Calculated properties

[PBEsol] B20 cobalt monosilicide (P2_13, No. 198), +2% uniaxial deformation along [001]: strain energy = 3.809 meV atom⁻¹, tension-positive uniaxial stress = 5.737 GPa
[PBE] tetragonal scheelite INaO4, +1.5% isotropic strain within the (001) plane: strain energy = 0.713 meV atom⁻¹, average in-plane stress (tensile positive) = 0.642 GPa